Calculated properties

With PBE0-D3(BJ)/SMD//B3LYP-D4, we obtain for the aqueous cleavage of the Si-O bond of Si(CH2Cl)(OH)2-OSiH3 (a cluster model of a low-k film or a silane's monolayer) by HF (with 3 extra explicit water molecules and 1 M etchant, via an associative route) (remark: this method missed its lab check) a ΔG(separated reactants → reactant complex) at 25 °C of 13.7 kJ mol⁻¹, a free energy of activation from the separated reactants to the first transition state at 25 °C (Si–F bond formation with 2 hydrogen transfers) of 55.7 kJ mol⁻¹, a ΔG of the first intermediate (adduct) vs. separated reactants at 25 °C of 53.4 kJ mol⁻¹, a free energy of intermediate 2 (an adduct) with respect to the isolated reactants at 25 °C of 49.7 kJ mol⁻¹ and a Gibbs free energy change from the separated reactants to the product complex at 25 °C of 12.6 kJ mol⁻¹.

Calculations on the breaking of the Sc-N bond in a cluster model of ScN, Sc(OH)2(H2O)-NHSc(OH)2(H2O), on reaction with HF2⁻ in the aqueous phase (3 extra explicit H2O, [etchant] = 1 M, incoming ligand coordinates to the metal first) with ωB97M-V/SMD//B3LYP-D4 (remark: this method missed its lab check; includes the metal's uptake of water; the metal may hold too few waters; forms with a further bridge, which can be much lower, were left out) yield a ΔG(separated reactants → reactant complex) at 25 °C of -75.8 kJ mol⁻¹, a G(TS1) − G(separated reactants) for Sc–F formation at 25 °C of -55.3 kJ mol⁻¹, a G(first intermediate) − G(separated reactants) at 25 °C (intermediate with the bond intact and a new non-water group on the metal) of -108.5 kJ mol⁻¹, a relative free energy of TS2 at 25 °C (Sc-F bond formation, separated reactants taken as zero) of -62.2 kJ mol⁻¹, a G(INT2) − G(separated reactants) at 25 °C (bond intact, new non-aqua ligand on the metal) of -128.6 kJ mol⁻¹ and a TS3 free energy vs. free reactants (H transfer with Sc-N bond rupture, 25 °C) of -76.8 kJ mol⁻¹.

Calculations on aqueous Si-O bond rupture in the Si(NH2)3-OSiH3 cluster model of Si oxynitride with HF2⁻ as the etching species (with 3 extra explicit water molecules and 1 M etchant, via an associative route) with ωB97M-V/C-PCM//B3LYP-D4 (remark: this method missed its lab check) yield a ΔG(separated reactants → reactant complex) at 25 °C of 38.9 kJ mol⁻¹, a G(TS1) − G(separated reactants) for Si–F formation at 25 °C of 45.2 kJ mol⁻¹, a ΔG of the first intermediate (adduct) vs. separated reactants at 25 °C of -17.2 kJ mol⁻¹, a TS2 free energy vs. free reactants (2 H transfers, 25 °C) of 45.0 kJ mol⁻¹, a free energy of intermediate 2 (an adduct) with respect to the isolated reactants at 25 °C of 37.7 kJ mol⁻¹ and a TS3 free energy vs. free reactants (H transfer with Si-O bond rupture, 25 °C) of 58.5 kJ mol⁻¹.

Calculations on the breaking of the Ge-Si bond in a cluster model of SiGe, GeH2(SiH3)-SiH3, on reaction with HF2⁻ in the aqueous phase (adduct-free direct pathway, 1 M etchant, 3 added explicit waters) with ωB97M-V/SMD//B3LYP-D4 (remark: this method missed its lab check) yield a ΔG(separated reactants → reactant complex) at 25 °C of 28.0 kJ mol⁻¹, a G(TS) − G(separated reactants) at 25 °C for forming Ge-F, breaking Ge-Si and transferring H of 159.7 kJ mol⁻¹ and a Gibbs free energy change from the separated reactants to the product complex at 25 °C of 20.4 kJ mol⁻¹.

With ωB97M-V/SMD//B3LYP-D4, we obtain for the H3O⁺-assisted cleavage of the Si–N bond of Si(NHSiH3)3-NH2 (a Si3N4 model cluster) by H3PO4 in water (3 more waters included explicitly, 1 mol dm⁻³ etchant with its components already associated, proceeds associatively) (remark: this method missed its lab check) a ΔG(separated reactants → reactant complex) at 25 °C of -8.9 kJ mol⁻¹, a ΔG of the first intermediate (adduct) vs. separated reactants at 25 °C of -20.9 kJ mol⁻¹, a G(TS2) − G(separated reactants) for H transfer at 25 °C of -20.8 kJ mol⁻¹, a free energy of intermediate 2 (an adduct) with respect to the isolated reactants at 25 °C of -51.7 kJ mol⁻¹, a G(TS3, Si-N breaking) − ΣG(isolated reactants) at 25 °C of -35.5 kJ mol⁻¹ and a Gibbs free energy change from the separated reactants to the product complex at 25 °C of -94.1 kJ mol⁻¹.

Calculations on Si-H bond cleavage in Si(SiH3)(SnH3)(OH)-H (SiGeSn cluster model) by aqueous HF (with 3 extra explicit water molecules and 1 M etchant, via an associative route) with ωB97M-V/SMD//B3LYP-D4 (remark: this method missed its lab check) yield a ΔG(separated reactants → reactant complex) at 25 °C of 19.0 kJ mol⁻¹, a free energy of activation from the separated reactants to the first transition state at 25 °C (Si–F bond formation with 2 hydrogen transfers) of 58.1 kJ mol⁻¹, a free energy of the adduct intermediate relative to the isolated reactants at 25 °C of 40.6 kJ mol⁻¹, a Gibbs energy change from the separated reactants to transition state 2 (Si–H bond scission accompanied by hydrogen transfer) at 25 °C of 67.4 kJ mol⁻¹ and a Gibbs free energy change from the separated reactants to the product complex at 25 °C of -72.0 kJ mol⁻¹.

Calculations on HBr attack on a GeH2(OH)-SGeH3 cluster representing GeS2 with Ge–S bond rupture in aqueous medium (1 M pre-complexed etchant, +3 explicit H2O, direct reaction, no adduct formed) with ωB97M-V/C-PCM//B3LYP-D4 (remark: this method missed its lab check) yield a ΔG(separated reactants → reactant complex) at 25 °C of 9.1 kJ mol⁻¹, a G(TS) − G(separated reactants) at 25 °C for forming Ge-Br, breaking Ge-S and transferring H of 75.6 kJ mol⁻¹ and a Gibbs free energy change from the separated reactants to the product complex at 25 °C of 35.8 kJ mol⁻¹.

With PBE0-D3(BJ)/SMD//B3LYP-D4, we obtain for the aqueous hydrolysis of the Si-O bond of Si(NH2)3-OSiH3 (SiON cluster model) assisted by H3PO4 (with 3 extra explicit water molecules and 1 M etchant, via an associative route) (remark: this method missed its lab check) a ΔG(separated reactants → reactant complex) at 25 °C of -20.4 kJ mol⁻¹, a G(TS1) − G(separated reactants) for Si–O formation at 25 °C of 9.7 kJ mol⁻¹, a ΔG of the first intermediate (adduct) vs. separated reactants at 25 °C of -8.7 kJ mol⁻¹, a G(TS2) − G(separated reactants) for H transfer at 25 °C of -7.4 kJ mol⁻¹, a free energy of intermediate 2 (an adduct) with respect to the isolated reactants at 25 °C of -7.3 kJ mol⁻¹ and a Gibbs free energy of the third intermediate (adduct) relative to the separated reactants at 25 °C of -67.4 kJ mol⁻¹.

With LC-ωPBE-D3(BJ)/SMD//B3LYP-D4, we obtain for the aqueous-phase oxidation of Ge(SiH3)(OH)2-SiH3 (a model cluster for SiGe) with H2O2 at the Ge-Si bond (no further explicit waters, etchant at 1 mol/L, one-step oxidation) (remark: this method missed its lab check) a ΔG(separated reactants → reactant complex) at 25 °C of 22.5 kJ mol⁻¹, a Gibbs energy of the transition state relative to the separated reactants (Ge-O forms, Si-O forms, Ge-Si breaks, O-O breaks and H transfer, 25 °C) of 188.1 kJ/mol and a Gibbs free energy change from the separated reactants to the product complex at 25 °C of -440.4 kJ mol⁻¹.

Calculations on the aqueous cleavage of the Si-N bond of Si(NH2)3-NHBH2 (a cluster model of SiBN) by HF2⁻ (3 further explicit waters, etchant at 1 mol/L, associative path) with ωB97M-V/SMD//B3LYP-D4 (remark: this method missed its lab check) yield a ΔG(separated reactants → reactant complex) at 25 °C of 23.5 kJ mol⁻¹, a G(TS1) − G(separated reactants) for Si–F formation at 25 °C of 28.2 kJ mol⁻¹, a ΔG of the first intermediate (adduct) vs. separated reactants at 25 °C of -20.1 kJ mol⁻¹, a G(TS2) − G(separated reactants) for H transfer at 25 °C of 68.7 kJ mol⁻¹, a free energy of intermediate 2 (an adduct) with respect to the isolated reactants at 25 °C of 47.0 kJ mol⁻¹ and a TS3 free energy vs. free reactants (H transfer with Si-N bond rupture, 25 °C) of 60.2 kJ mol⁻¹.

Calculations on the breaking of the Hf-O bond in a cluster model of HfO2, Hf(OH)3-OHf(OH)3, on reaction with OH⁻ in the aqueous phase (3 more waters included explicitly, 1 mol dm⁻³ etchant, proceeds by hydrolysis) with r²SCAN-D4/SMD//B3LYP-D4 (remark: this method missed its lab check; includes the metal's uptake of water; the metal may hold too few waters; forms with a further bridge, which can be much lower, were left out) yield a ΔG(separated reactants → reactant complex) at 25 °C of -136.6 kJ mol⁻¹, a free energy barrier to Hf–O bond breaking measured from the isolated reactants at 25 °C of -88.3 kJ mol⁻¹ and a Gibbs free energy change from the separated reactants to the product complex at 25 °C of -88.1 kJ mol⁻¹.

Calculations on the Si–H bond-breaking reaction of Si(GeH3)3–H, a cluster model for SiGe, with HF2⁻(aq) (with 3 extra explicit water molecules and 1 M etchant, via an associative route) with ωB97M-V/SMD//B3LYP-D4 (remark: this method missed its lab check) yield a ΔG(separated reactants → reactant complex) at 25 °C of 28.4 kJ mol⁻¹, a free energy of activation from the separated reactants to the first transition state at 25 °C (Si–F bond formation with 2 hydrogen transfers) of 71.0 kJ mol⁻¹, a free energy of the adduct intermediate relative to the isolated reactants at 25 °C of 59.7 kJ mol⁻¹, a Gibbs energy change from the separated reactants to transition state 2 (Si–H bond scission accompanied by hydrogen transfer) at 25 °C of 89.8 kJ mol⁻¹ and a Gibbs free energy change from the separated reactants to the product complex at 25 °C of -37.4 kJ mol⁻¹.

Calculations on H3O⁺-mediated Si–N hydrolysis in the SiN_x cluster model Si(NH2)(OH)2-N(SiH3)2 in aqueous acid (with 3 extra explicit water molecules and 1 M etchant, via an associative route) with PBE0-D3(BJ)/SMD//B3LYP-D4 (remark: this method missed its lab check) yield a ΔG(separated reactants → reactant complex) at 25 °C of -13.3 kJ mol⁻¹, a G(TS1) − G(separated reactants) for Si–O formation at 25 °C of 9.1 kJ mol⁻¹, a ΔG of the first intermediate (adduct) vs. separated reactants at 25 °C of -0.7 kJ mol⁻¹, a free energy of intermediate 2 (an adduct) with respect to the isolated reactants at 25 °C of 4.8 kJ mol⁻¹, a ΔG‡ for H transfer via TS3 measured from the separated reactants at 25 °C of 24.3 kJ mol⁻¹ and a Gibbs free energy of the third intermediate (adduct) relative to the separated reactants at 25 °C of -7.1 kJ mol⁻¹.

Calculations on Si-C bond breaking in the SiF3-CH(SiH3)2 model cluster for SiC or SiCO (etch species: HF2⁻, solvent: water) (with 3 extra explicit water molecules and 1 M etchant, via an associative route) with r²SCAN-D4/SMD//B3LYP-D4 (remark: this method missed its lab check) yield a ΔG(separated reactants → reactant complex) at 25 °C of 20.8 kJ mol⁻¹, a G(TS1) − G(separated reactants) for Si–F formation at 25 °C of 27.7 kJ mol⁻¹, a ΔG of the first intermediate (adduct) vs. separated reactants at 25 °C of -12.6 kJ mol⁻¹, a free energy of the Si–F bond-forming/H-transfer transition state TS2 at 25 °C relative to the reactants at infinite separation of 9.4 kJ mol⁻¹, a free energy of intermediate 2 (an adduct) with respect to the isolated reactants at 25 °C of 1.2 kJ mol⁻¹ and a Gibbs energy of the third transition state relative to the separated reactants (Si-C breaks and 3 H transfers, 25 °C) of 77.9 kJ/mol.

With ωB97M-V/C-PCM//B3LYP-D4, we obtain for the aqueous cleavage of the Si-O bond of SiF2-O in the ring SiF2O(SiH2O)3 (a cluster model of SiO2) by water (3 additional explicit water molecules, pure water, associative mechanism) (remark: this method missed its lab check) a ΔG(separated reactants → reactant complex) at 25 °C of 21.8 kJ mol⁻¹, a G(TS1) − G(separated reactants) for Si–O formation at 25 °C of 32.8 kJ mol⁻¹, a ΔG of the first intermediate (adduct) vs. separated reactants at 25 °C of 22.4 kJ mol⁻¹, a G(TS2) − G(separated reactants) for H transfer at 25 °C of 31.8 kJ mol⁻¹, a free energy of intermediate 2 (an adduct) with respect to the isolated reactants at 25 °C of 32.1 kJ mol⁻¹ and a TS3 free energy vs. free reactants (H transfer with Si-O bond rupture, 25 °C) of 55.7 kJ mol⁻¹.

With PBE0-D3(BJ)/SMD//B3LYP-D4, we obtain for the aqueous-phase oxidation of Ga(OH)2(H2O)-PH2 (a model cluster for GaP) with Cl2 at the Ga-P bond (extra explicit H2O: 3, etchant: 1 mol/L, reaction type: multistep oxidation) (remark: this method missed its lab check; includes the metal's uptake of water; the metal may hold too few waters) a ΔG(separated reactants → reactant complex) at 25 °C of -7.0 kJ mol⁻¹, a Gibbs energy of the first intermediate relative to the separated reactants (with the bond whole and no new group other than water on the metal after the oxidant has split, 25 °C) of -208.7 kJ/mol, a Gibbs energy of the second intermediate relative to the separated reactants (with the bond whole and no new group other than water on the metal after the oxidant has split, 25 °C) of -235.2 kJ/mol, a Gibbs energy of the third intermediate relative to the separated reactants (with the bond whole and a new group other than water on the metal after the oxidant has split, 25 °C) of -238.1 kJ/mol, a ΔG(TS4) vs. separated reactants (Ga–P cleavage, 25 °C) of -230.4 kJ mol⁻¹ and a Gibbs free energy change from the separated reactants to the product complex at 25 °C of -343.3 kJ mol⁻¹.